Relaxed structures from a DFT study of Te on As's site at the Ga core of the Frank partial of vacancy type in GaAs (F-43m)

They can include metastable forms and reference structures, such as a clean host or a free molecule. Learned potentials proposed many of the starting structures, and made any amorphous part.

The defect in the dipole's cell (As307Ga308Te, charge +1), relaxed in r2SCAN:
616
Lattice="21.3215 -21.2769 -1.8854 20.0624 21.2769 1.9412 0 0 16.0337" pbc="T T T"
Ga 26.288 -11.042 0.028
As 26.291 -8.585 0.033
Ga 28.537 -7.616 0.008
As 33.061 -7.456 0.03
Ga 7.871 -6.634 0.042
Ga 35.257 -6.259 0.045
As 28.512 -5.208 0.022
Ga 24.012 -4.546 0.041
As 7.92 -4.166 0.03
Ga 30.553 -3.881 0.035
As 35.271 -3.733 0.048
Ga 10.286 -3.613 -0.033
Ga 3.35 -2.944 0.023
As 24.105 -2.112 0.039
Ga 29.542 -1.698 0.034
Ga 26.367 -1.228 0.022
As 3.494 -0.464 0.042
As 37.703 -0.35 0.047
As 19.101 -18.337 0.09
Ga 21.489 -17.576 0.093
As 21.582 -15.115 0.072
Ga 23.939 -14.337 0.06
Ga 16.945 -14.1 0.077
As 23.969 -11.875 0.05
As 17.002 -11.635 0.07
Ga 19.348 -10.949 0.065
Ga 12.434 -10.401 0.077
As 19.382 -8.5 0.063
As 12.453 -7.947 0.087
Ga 21.704 -7.755 0.053
Ga 14.821 -7.389 0.058
As 21.711 -5.311 0.053
As 14.853 -4.958 0.06
Ga 17.198 -4.329 0.066
Ga 37.625 -2.844 0.05
As 17.25 -1.91 0.089
Ga 19.564 -1.175 0.068
Ga 12.709 -0.594 0.095
Ga 14.959 2.115 0.216
As 12.603 1.737 0.87
Ga 9.472 7.568 1.786
As 7.359 6.184 1.938
As 14.091 7.653 1.923
As 9.531 10.026 1.875
As 16.301 11.023 1.948
Ga 11.681 11.332 1.911
Ga 20.964 15.114 1.942
Ga 27.459 -14.29 2.034
As 27.474 -11.789 2.04
Ga 29.686 -10.624 2.015
As 29.76 -8.161 2.031
Ga 25.152 -7.768 2.04
As 8.973 -7.566 2.046
Ga 31.888 -6.784 2.039
As 25.153 -5.318 2.042
Ga 27.411 -4.388 2.026
As 31.886 -4.274 2.04
As 4.512 -3.823 2.023
Ga 6.908 -3.155 2.031
Ga 34.046 -2.931 2.045
As 27.73 -1.957 2.03
Ga 22.998 -1.252 2.048
As 7.176 -0.645 2.023
As 34.061 -0.304 2.04
Ga 4.816 0.323 2.018
Ga 38.94 0.464 2.048
Ga 31.87 0.995 2.03
As 22.991 1.175 2.044
Ga 25.298 1.948 2.031
As 4.969 2.822 2.009
As 32.154 3.478 2.021
Ga 7.378 3.61 2.016
Ga 34.538 4.034 2.023
As 25.304 4.355 2.02
As 18.538 4.521 2.043
Ga 27.647 4.925 2.019
Ga 20.825 5.296 2.025
As 34.65 6.52 2.013
As 27.726 7.361 2.003
As 20.845 7.738 1.99
Ga 30.105 7.865 2.007
Ga 23.158 8.474 1.995
Ga 16.334 8.58 1.961
As 30.126 10.323 1.997
As 23.189 10.921 1.979
Ga 25.528 11.606 1.988
Ga 18.601 11.866 1.956
As 25.566 14.055 1.976
As 18.628 14.323 1.95
As 21.04 17.572 1.955
As 22.678 -18.405 2.102
Ga 17.932 -17.487 2.094
As 25.118 -15.148 2.067
As 18.061 -15.01 2.081
Ga 20.422 -14.277 2.078
As 20.48 -11.814 2.068
As 13.549 -11.334 2.07
Ga 22.816 -11.046 2.056
Ga 15.902 -10.715 2.073
As 22.843 -8.588 2.054
As 15.926 -8.265 2.074
Ga 18.274 -7.623 2.067
Ga 11.323 -6.96 2.061
As 18.299 -5.187 2.071
As 11.331 -4.477 2.068
Ga 20.612 -4.455 2.06
Ga 13.741 -4.113 2.066
As 20.692 -2.019 2.061
As 13.712 -1.719 2.074
Ga 16.09 -1.077 2.08
As 16.259 1.314 2.092
Ga 18.525 2.09 2.062
Ga 13.995 5.259 2.126
As 11.572 4.745 2.536
As 12.748 1.499 3.385
As 10.848 6.881 3.662
Ga 12.894 8.277 3.904
As 12.887 10.71 3.922
Ga 15.123 11.769 3.948
As 15.128 14.248 3.937
As 22.128 14.248 3.933
Ga 17.432 15.137 3.934
As 17.492 17.605 3.944
Ga 19.852 18.426 3.936
As 19.962 20.894 3.943
Ga 26.275 -11.041 4.045
As 26.283 -8.582 4.047
As 12.454 -7.935 4.044
Ga 28.513 -7.583 4.027
As 33.07 -7.468 4.042
Ga 7.893 -6.63 4.048
As 28.499 -5.185 4.038
Ga 24.015 -4.548 4.049
Ga 30.552 -3.878 4.041
As 35.272 -3.734 4.048
Ga 3.364 -2.949 4.012
Ga 29.54 -1.696 4.019
Ga 26.369 -1.232 4.045
As 3.501 -0.469 4
Ga 1.159 0.402 3.994
As 30.533 0.5 4.038
Ga 35.351 0.52 4.036
As 26.4 1.149 4.045
Ga 21.862 2.012 4.049
Ga 15.044 2.108 4.027
As 8.557 2.618 4.044
As 35.613 3.05 4.032
Ga 3.749 3.653 3.995
As 28.736 4.118 4.042
As 21.915 4.447 4.036
Ga 31.123 4.48 4.037
Ga 24.223 5.179 4.039
Ga 17.431 5.34 4.045
As 31.211 6.939 4.017
Ga 33.575 7.483 4.019
As 24.278 7.609 3.991
As 17.435 7.775 3.985
Ga 26.615 8.272 3.986
Ga 19.731 8.573 3.995
As 26.646 10.709 3.983
As 19.74 11.026 3.966
Ga 29.023 11.251 3.999
Ga 22.059 11.786 3.971
Ga 24.481 14.99 3.972
As 19.103 -18.341 4.102
Ga 21.49 -17.581 4.107
As 21.58 -15.12 4.085
Ga 23.936 -14.342 4.075
Ga 16.943 -14.104 4.082
As 23.962 -11.878 4.063
As 17.002 -11.64 4.075
Ga 19.348 -10.95 4.072
Ga 12.442 -10.389 4.059
As 19.383 -8.501 4.07
Ga 21.705 -7.757 4.06
Ga 14.819 -7.369 4.084
Ga 35.264 -6.26 4.055
As 21.714 -5.312 4.061
As 14.843 -4.933 4.093
Ga 17.194 -4.326 4.076
As 7.909 -4.157 4.061
Ga 37.622 -2.841 4.056
As 24.106 -2.114 4.053
As 17.25 -1.907 4.066
Ga 19.563 -1.17 4.056
Ga 12.716 -0.786 4.134
As 37.704 -0.348 4.052
Ga 8.257 0.12 4.145
As 19.563 1.261 4.091
As 15.17 4.501 4.087
Ga 10.281 -3.636 4.175
Ga 11.031 3.092 4.25
As 10.358 -1.218 4.815
Ga 28.613 1.828 4.799
Ga 9.559 7.326 5.786
As 9.598 9.876 5.832
Ga 20.856 15.177 5.787
As 7.348 6.147 5.901
As 13.99 7.521 5.938
Ga 11.683 11.31 5.925
As 18.579 14.302 5.95
As 21.032 17.603 5.95
Ga 27.494 -14.311 6.048
As 27.489 -11.805 6.036
Ga 29.715 -10.668 5.957
As 29.773 -8.189 6.004
Ga 31.887 -6.781 6.038
Ga 27.41 -4.379 6.046
As 31.886 -4.268 6.046
As 4.489 -3.808 6.042
As 27.748 -1.951 6.045
As 34.123 -0.335 6.049
Ga 4.669 0.343 6.031
Ga 31.93 0.874 6.039
Ga 25.224 1.908 6.039
As 4.952 2.823 5.999
As 32.151 3.414 6.03
Ga 7.379 3.602 6.017
Ga 34.523 4.024 6.034
As 25.344 4.338 6.028
Ga 27.672 5.059 6.024
Ga 20.808 5.28 6.041
As 34.648 6.512 6.026
As 27.713 7.457 6.01
As 20.856 7.725 5.996
Ga 30.109 7.884 6.015
Ga 23.175 8.446 5.992
Ga 16.245 8.509 5.978
As 30.136 10.338 6.006
As 23.207 10.893 5.957
As 16.275 10.976 5.961
Ga 25.551 11.574 6.001
Ga 18.582 11.831 5.958
As 25.593 14.033 5.962
As 22.689 -18.403 6.115
Ga 17.93 -17.486 6.102
As 25.136 -15.148 6.075
As 18.058 -15.008 6.089
Ga 20.418 -14.276 6.086
As 20.477 -11.813 6.077
As 13.538 -11.314 6.077
Ga 22.812 -11.043 6.067
Ga 15.9 -10.728 6.079
As 22.841 -8.586 6.064
As 15.928 -8.284 6.076
Ga 25.149 -7.763 6.052
As 8.982 -7.571 6.061
Ga 18.272 -7.628 6.075
Ga 11.37 -7.088 6.077
As 25.153 -5.313 6.054
As 18.295 -5.194 6.077
As 11.416 -4.661 6.084
Ga 20.608 -4.462 6.065
Ga 13.753 -4.01 6.101
Ga 6.868 -3.14 6.064
Ga 34.062 -2.946 6.054
As 20.664 -2.028 6.067
As 13.861 -1.567 6.142
Ga 22.975 -1.263 6.055
Ga 16.21 -1.035 6.088
As 6.933 -0.621 6.085
Ga 38.951 0.458 6.059
As 22.946 1.165 6.051
As 16.058 1.367 6.134
Ga 18.39 2.103 6.08
As 18.507 4.53 6.07
Ga 13.898 5.072 6.073
As 12.109 3.43 6.385
As 10.389 -1.183 7.342
Ga 28.613 1.83 7.273
As 10.705 6.862 7.843
Ga 12.83 8.198 7.936
As 12.872 10.661 7.935
Ga 26.288 -11.041 8.045
As 26.292 -8.584 8.049
Ga 28.538 -7.616 8.024
As 33.065 -7.456 8.048
As 28.513 -5.208 8.038
Ga 10.291 -3.611 7.987
Ga 26.366 -1.226 8.039
Ga 8.346 0.217 7.967
Ga 1.157 0.403 8.037
As 30.532 0.5 8.038
As 26.401 1.154 8.034
As 8.588 2.825 8.046
As 35.613 3.047 8.039
Ga 3.769 3.654 8.005
As 28.735 4.124 8.012
As 21.923 4.445 8.04
Ga 31.124 4.481 8.018
Ga 24.228 5.181 8.015
As 31.211 6.94 8.018
Ga 33.572 7.497 8.024
As 24.273 7.613 8.013
As 17.434 7.765 7.982
Ga 26.614 8.261 8.033
Ga 19.727 8.549 7.992
As 26.651 10.698 8.012
As 19.713 11.003 7.98
Ga 29.025 11.249 8.01
Ga 22.071 11.562 7.992
Ga 15.104 11.755 7.957
As 15.133 14.243 7.951
Te 22.107 14.248 7.98
Ga 24.677 15.025 7.989
Ga 17.44 15.147 7.962
As 17.487 17.61 7.955
Ga 19.851 18.413 7.965
As 19.99 20.885 7.956
As 19.101 -18.337 8.108
Ga 21.489 -17.576 8.111
As 21.582 -15.115 8.089
Ga 23.939 -14.337 8.076
Ga 16.945 -14.099 8.094
As 23.969 -11.875 8.066
As 17.002 -11.635 8.087
Ga 19.348 -10.949 8.081
Ga 12.436 -10.401 8.095
As 19.381 -8.499 8.079
As 12.451 -7.947 8.107
Ga 21.703 -7.755 8.069
Ga 14.821 -7.389 8.076
Ga 7.901 -6.634 8.071
Ga 35.263 -6.258 8.069
As 21.711 -5.31 8.07
As 14.852 -4.958 8.078
Ga 24.011 -4.546 8.058
Ga 17.198 -4.329 8.083
As 7.925 -4.164 8.051
Ga 30.554 -3.88 8.051
As 35.272 -3.733 8.067
Ga 3.364 -2.945 8.063
Ga 37.623 -2.842 8.078
As 24.105 -2.112 8.056
As 17.25 -1.911 8.106
Ga 29.542 -1.698 8.051
Ga 19.564 -1.176 8.085
Ga 12.711 -0.595 8.113
As 3.496 -0.465 8.06
As 37.705 -0.349 8.067
Ga 35.352 0.518 8.062
As 19.57 1.255 8.053
Ga 21.867 2.01 8.056
As 15.108 4.514 8.117
Ga 17.383 5.335 8.079
Ga 14.957 2.111 8.233
Ga 10.734 4.356 8.161
As 12.602 1.734 8.889
Ga 9.473 7.568 9.803
As 14.09 7.651 9.941
As 9.532 10.027 9.892
Ga 11.682 11.332 9.929
Ga 29.686 -10.623 10.031
As 29.76 -8.161 10.047
Ga 27.411 -4.388 10.042
As 27.73 -1.956 10.046
As 7.177 -0.645 10.04
Ga 4.816 0.323 10.04
Ga 31.87 0.995 10.046
Ga 25.298 1.949 10.049
As 4.969 2.822 10.027
As 32.154 3.478 10.038
Ga 7.378 3.61 10.035
Ga 34.538 4.034 10.04
As 25.303 4.356 10.04
Ga 27.648 4.923 10.037
Ga 20.825 5.292 10.044
As 7.36 6.184 9.955
As 34.65 6.52 10.029
As 27.727 7.358 10.023
As 20.844 7.734 10.011
Ga 30.106 7.864 10.024
Ga 23.166 8.444 10.025
Ga 16.333 8.577 9.981
As 30.129 10.322 10.017
As 23.207 10.894 10.033
As 16.3 11.022 9.967
Ga 25.547 11.592 10.001
Ga 18.604 11.853 9.997
As 25.596 14.046 10.025
As 18.589 14.316 9.984
As 21.035 17.607 9.987
As 22.679 -18.4 10.12
Ga 17.932 -17.486 10.111
As 25.118 -15.146 10.084
As 18.061 -15.009 10.097
Ga 20.422 -14.276 10.094
Ga 27.46 -14.289 10.052
As 20.48 -11.814 10.084
As 27.474 -11.788 10.056
As 13.549 -11.334 10.088
Ga 22.816 -11.045 10.073
Ga 15.902 -10.715 10.091
As 22.843 -8.588 10.07
As 15.926 -8.265 10.092
Ga 25.152 -7.768 10.056
As 8.973 -7.566 10.082
Ga 18.274 -7.623 10.084
Ga 11.323 -6.96 10.084
Ga 31.888 -6.784 10.057
As 25.153 -5.318 10.058
As 18.299 -5.187 10.088
As 11.331 -4.477 10.088
Ga 20.612 -4.456 10.077
As 31.886 -4.274 10.057
Ga 13.741 -4.114 10.084
As 4.513 -3.823 10.058
Ga 6.909 -3.155 10.054
Ga 34.046 -2.931 10.065
As 20.692 -2.019 10.079
As 13.712 -1.72 10.093
Ga 22.998 -1.252 10.065
Ga 16.09 -1.078 10.098
As 34.061 -0.304 10.057
Ga 38.94 0.464 10.07
As 22.991 1.176 10.062
As 16.259 1.313 10.109
Ga 18.525 2.088 10.079
As 18.537 4.518 10.061
Ga 13.994 5.257 10.144
Ga 20.863 15.185 10.167
As 11.571 4.744 10.554
As 12.748 1.497 11.403
As 10.848 6.881 11.679
Ga 12.894 8.276 11.923
As 12.887 10.709 11.94
Ga 28.512 -7.583 12.043
Ga 29.541 -1.696 12.035
As 3.499 -0.468 12.018
Ga 1.161 0.408 12.017
Ga 15.044 2.108 12.045
As 35.613 3.05 12.049
Ga 3.749 3.656 12.013
As 31.211 6.939 12.034
Ga 33.575 7.483 12.036
As 24.279 7.609 12.028
As 17.435 7.775 12.004
Ga 26.616 8.272 12.006
Ga 19.731 8.572 12.018
As 26.646 10.709 12.007
As 19.741 11.026 12.001
Ga 29.024 11.25 12.018
Ga 15.123 11.769 11.972
Ga 22.059 11.786 12.013
As 15.128 14.248 11.965
As 22.129 14.249 12.028
Ga 24.483 14.99 12.012
Ga 17.432 15.137 11.994
As 17.492 17.605 11.969
Ga 19.853 18.426 11.994
As 19.962 20.894 11.971
As 19.104 -18.339 12.118
Ga 21.49 -17.577 12.123
As 21.58 -15.116 12.102
Ga 23.936 -14.34 12.091
Ga 16.943 -14.104 12.099
As 23.962 -11.877 12.08
As 17.002 -11.64 12.092
Ga 19.348 -10.95 12.089
Ga 26.276 -11.041 12.061
Ga 12.44 -10.39 12.077
As 26.282 -8.582 12.063
As 19.383 -8.501 12.086
As 12.455 -7.936 12.064
Ga 21.706 -7.757 12.076
As 33.066 -7.469 12.06
Ga 14.82 -7.369 12.102
Ga 7.864 -6.63 12.078
Ga 35.259 -6.261 12.079
As 21.715 -5.312 12.078
As 28.499 -5.185 12.054
As 14.844 -4.933 12.111
Ga 24.016 -4.548 12.066
Ga 17.195 -4.326 12.094
As 7.905 -4.159 12.082
Ga 30.551 -3.878 12.058
As 35.272 -3.734 12.067
Ga 3.35 -2.948 12.052
Ga 37.625 -2.843 12.083
As 24.107 -2.114 12.07
As 17.25 -1.907 12.084
Ga 19.564 -1.17 12.073
Ga 26.369 -1.232 12.062
As 37.702 -0.349 12.071
As 30.533 0.5 12.055
Ga 35.351 0.52 12.053
As 26.4 1.149 12.063
As 19.564 1.261 12.109
Ga 21.863 2.012 12.067
As 8.556 2.615 12.063
As 28.736 4.118 12.061
As 21.915 4.447 12.055
As 15.17 4.501 12.104
Ga 31.123 4.48 12.054
Ga 24.223 5.179 12.063
Ga 17.431 5.34 12.063
Ga 10.276 -3.638 12.194
Ga 12.714 -0.787 12.151
Ga 8.252 0.115 12.167
Ga 11.031 3.09 12.268
As 10.356 -1.22 12.833
Ga 28.613 1.828 12.817
Ga 9.558 7.327 13.804
As 9.597 9.875 13.849
As 7.348 6.147 13.918
Ga 11.681 11.31 13.943
Ga 29.715 -10.668 13.974
As 29.77 -8.19 14.02
Ga 4.668 0.345 14.047
As 4.952 2.824 14.016
As 32.151 3.414 14.047
Ga 7.377 3.602 14.034
As 25.345 4.336 14.048
Ga 27.672 5.061 14.042
As 34.648 6.512 14.043
As 13.992 7.521 13.955
As 27.712 7.459 14.031
As 20.857 7.73 14.017
Ga 30.109 7.884 14.033
Ga 16.246 8.512 13.998
Ga 23.167 8.475 14.022
As 30.135 10.338 14.026
As 23.19 10.92 14.01
As 16.277 10.977 13.98
Ga 25.534 11.586 14.015
Ga 18.58 11.843 13.998
As 25.565 14.041 14.01
As 18.618 14.307 13.983
Ga 20.956 15.106 14.012
As 21.039 17.566 13.983
As 22.69 -18.399 14.13
Ga 17.93 -17.485 14.118
As 25.136 -15.147 14.092
As 18.058 -15.007 14.106
Ga 20.418 -14.275 14.103
Ga 27.494 -14.31 14.064
As 20.478 -11.813 14.094
As 27.488 -11.805 14.053
As 13.538 -11.314 14.094
Ga 22.812 -11.043 14.084
Ga 15.9 -10.729 14.096
As 22.841 -8.585 14.081
As 15.929 -8.285 14.093
Ga 25.15 -7.763 14.069
As 8.976 -7.57 14.078
Ga 18.273 -7.628 14.092
Ga 11.364 -7.089 14.094
Ga 31.882 -6.782 14.054
As 25.153 -5.313 14.071
As 18.295 -5.194 14.094
As 11.415 -4.662 14.101
Ga 20.608 -4.462 14.082
Ga 27.41 -4.38 14.063
As 31.884 -4.269 14.063
Ga 13.752 -4.01 14.118
As 4.471 -3.844 14.059
Ga 6.84 -3.159 14.081
Ga 34.06 -2.946 14.071
As 20.664 -2.028 14.085
As 27.749 -1.952 14.062
Ga 22.976 -1.263 14.072
Ga 16.21 -1.035 14.105
As 6.925 -0.632 14.101
As 34.122 -0.334 14.065
Ga 38.953 0.46 14.076
Ga 31.93 0.875 14.056
As 22.946 1.164 14.068
Ga 25.225 1.907 14.057
Ga 18.391 2.105 14.097
Ga 34.523 4.024 14.051
As 18.508 4.532 14.087
Ga 13.899 5.072 14.091
Ga 20.808 5.285 14.06
As 13.86 -1.567 14.159
As 16.059 1.367 14.151
As 12.11 3.43 14.402
Ga 28.614 1.83 15.29
As 10.387 -1.184 15.358
As 10.705 6.861 15.86
Ga 8.34 0.213 15.978
Ga 1.158 0.409 16.047
Ga 3.769 3.656 16.021
As 28.736 4.125 16.029
Ga 31.124 4.482 16.035
Ga 24.226 5.186 16.032
As 31.211 6.941 16.035
Ga 33.572 7.497 16.041
As 24.271 7.619 16.03
As 17.445 7.776 15.998
Ga 12.829 8.199 15.952
Ga 19.737 8.579 16.009
As 12.87 10.661 15.952
As 26.639 10.708 16.029
As 19.746 11.029 15.997
Ga 29.013 11.251 16.027
Ga 15.102 11.757 15.973
Ga 22.068 11.79 16.007
As 15.132 14.243 15.968
As 22.113 14.246 15.997
Ga 24.461 14.966 16.005
Ga 17.448 15.133 15.98
As 17.497 17.604 15.972
Ga 19.868 18.413 15.981
As 19.989 20.887 15.973
As 30.532 0.5 16.055
Ga 35.352 0.518 16.077
As 26.402 1.152 16.051
As 19.57 1.256 16.07
Ga 21.866 2.011 16.073
As 8.587 2.823 16.062
As 35.613 3.047 16.055
As 21.924 4.446 16.057
As 15.112 4.518 16.134
Ga 17.387 5.345 16.096
Ga 26.61 8.273 16.05
Ga 10.733 4.356 16.177
